With r²SCAN+rVV10, we obtain for the reaction Hf(MeCp)2Me(OMe) → C14H19HfO* + H* (by C-H scission, with the H going to the surface's N; Hf(MeCp)2Me(OMe) = methoxo(methyl)bis(methylcyclopentadienyl)hafnium) on bare TiN(100) surface (1.16 nm² supercell) a length of the new H-N bond in the product of 1.04 angstrom.
Calculations on the reaction Mo(NtBu)2(NMe2)* + H2 → MoH(NtBu)(NHtBu)(NMe2)* on amorphous Al2O3 with 7.2 OH per nm², carrying the product of O-H* + Mo(NtBu)2(NMe2)2 → O-Mo(NtBu)2(NMe2)* + HNMe2 (2.22 nm² cell) with r²SCAN+rVV10 (remark: one patch of a glass that a learned potential made; the precursor's own reaction is doubtful; the slab has a lower form) yield a length of the new H-N bond in the product of 1.03 angstrom and a length of the new Mo-H bond in the product of 1.74 angstrom.
With r²SCAN+rVV10, we obtain for the reaction C2H5S2* → C2H4S + S* + H* at a full inhibitor layer of 1,2-ethanedithiol (bound by ethanedithiol + NH2* → C2H5S2* + NH3; 3.4 per nm²) on a-Si3N4 surface bearing 4.3 NH2 groups and 4.3 NH groups per nm² (1.16 nm² supercell) (remark: its edge-sharing tetrahedra may be unusually reactive; one patch of a glass that a learned potential made; other bonds change too; the reference surface relaxed to a lower form; the slab has a lower form) a length of the new H-N bond in the product of 1.02 angstrom.
Calculations on the reaction BuPO3H2 → PC4H10O3* + H* (BuPO3H2 = butylphosphonic acid) on AlN(0001) with 3/4 ML NH2 and 1/4 ML NH3 on the top-layer Al atoms (1.00 nm² supercell) with r²SCAN+rVV10 (remark: the polar slab has an unscreened field) yield a length of the new H-N bond in the product of 1.04 angstrom.